Calculated properties

Task: estimate the DFT-r2SCAN result for Ac4N2Se2O in Cm, monoclinic (remark: doubtful: the cell and its end members may not have kept one structure).
Answer: ΔH_mix relative to Ac4N2O3 (C2/m) and Ac4N2Se3 (C2/m) 10.82 meV atom⁻¹

Task: estimate the DFT-r2SCAN result for Ac4N2SeO2 in C2/m, monoclinic (remark: doubtful: the cell and its end members may not have kept one structure).
Answer: ΔH_mix relative to Ac4N2O3 (C2/m) and Ac4N2Se3 (C2/m) 71.82 meV atom⁻¹